Ca/Ti co-substituted wurtzite AlN with cation-site fractions of 4.17% Ca and 4.17% Ti, stress-free, one quasi-random Al44Ca2Ti2N48 cell, single domain; r2SCAN+rVV10 (remark: not checked against measurements); elastic constant C11: 372 GPa; elastic constant C12: 141 GPa; elastic constant C13: 115 GPa; elastic constant C33: 335 GPa; elastic constant C44: 112 GPa
ferroelectric orthorhombic hafnium(IV) oxide, silicon-for-hafnium substitution adjacent to a magnesium-for-hafnium substitution, in its lowest form at each charge; DFT-r2SCAN (remark: the supercell may bias an open shell's anisotropy; not checked against measurements); lowest principal value of the elastic dipole (positive if it expands the crystal) (charge -3, Fermi level at the valence band top): 3.8 eV; middle principal value of the elastic dipole (positive if it expands the crystal) (charge -3, Fermi level at the valence band top): 11.1 eV; highest principal value of the elastic dipole (positive if it expands the crystal) (charge -3, Fermi level at the valence band top): 14.2 eV
C + Al system (two neutral atoms in free space), lowest electronic state found, head-on collision, by centre-of-mass energy; scalar-relativistic CCSD(T) (remark: not checked against measurements); distance of closest approach (at 1 eV): 1.427 Å; distance of closest approach (at 3 eV): 1.349 Å; distance of closest approach (at 10 eV): 1.184 Å; distance of closest approach (at 30 eV): 0.942 Å; distance of closest approach (at 100 eV): 0.657 Å; distance of closest approach (at 300 eV): 0.458 Å
gaseous SiBr3I⁻, doublet, anion of: tribromoiodosilane; ωB97X-D3(BJ); highest Hirshfeld spin population on one Br atom: 0.20; Hirshfeld spin population on the I atom: 0.32
bixbyite diindium trioxide [No. 206], strontium-for-indium substitution, on the 8a site with 6 O neighbours at a mean 2.18 Å; r2SCAN with HSE06 band edges + a polaron self-interaction correction (remark: the host's gap may be too narrow; the carriers probably lie mostly on the host's atoms; this method missed its lab check); transition level above valence band (0/-1): 0.92 eV; transition level below conduction band (0/-1): 1.69 eV
monoclinic (P21/c) ZrO2 with Ge on 18.8% of the cation sites, stress-free, one quasi-random Zr26Ge6O64 cell; DFT (LDA) (remark: not checked against measurements; the monoclinic phase is strongly distorted); shortest edge of the pseudocubic cell: 5.032 Å; middle edge of the pseudocubic cell: 5.037 Å; longest edge of the pseudocubic cell: 5.306 Å
gas-phase ion-pair formation e⁻ + IrCp(PH3) → Ir(PH3)⁺ + Cp⁻ + e⁻; ωB97M-V//ωB97X-D3(BJ) (remark: not checked against measurements); thermochemical threshold energy at 0 K: 8.72 eV
SiF2I2(ads) → SiFI2(ads) + F(ads) on Si-terminated tetragonal WSi2(112); harmonic transition-state theory on rev-vdW-DF2 (remark: this method missed its lab check on barriers; a lower path, on which other bonds change too, may exist); log10 of the forward rate constant in s⁻¹ (200 °C): 5.4; log10 of the forward rate constant in s⁻¹ (300 °C): 6.8; log10 of the forward rate constant in s⁻¹ (400 °C): 7.7; log10 of the reaction probability per collision from the gas (300 °C): -5.8
H-terminated Ge(100)-(2×1) (one H per dimer atom), band of the Ge-H stretch of GeH bonded to three Ge (one mode per cell) at the reacting site before the step Ge-H* + SiMe3(NMe2) → Ge-SiMe3* + HNMe2, 1.3 nm² cell; r2SCAN+rVV10 (remark: not checked against measurements; this method's intensities are noisy on Si and Ge, and weak ones by twofold or more); infrared intensity (per cell, field normal to the surface): 28 km/mol
clean 2×1-reconstructed Si(001), reaction SnCl2(g) → SnCl2* (addition to dangling bonds; the Sn atom bridges the two sites) at neighbouring atoms of two dimers in one row (bare Si and bare Si), 2.36 nm² cell; RPBE//r2SCAN+rVV10 (remark: not checked against measurements; other bonds change too); reaction energy (from the separated reactants to the product): -1.38 eV
gaseous [VCl4]2; ωB97M-V//PBE0-D3(BJ) (remark: spin-contaminated; a ground state's spin is unsure); ground-state spin multiplicity: 1
iridium [No. 225], fluorine interstitial, under 1 bar of F2, if no compound forms; RPBE on rescaled r2SCAN geometries (remark: not checked against measurements); log10 of the solubility in F atoms per host atom (100 °C): -65.8; log10 of the solubility in F atoms per host atom (400 °C): -38.5; log10 of the solubility in F atoms per host atom (800 °C): -25.7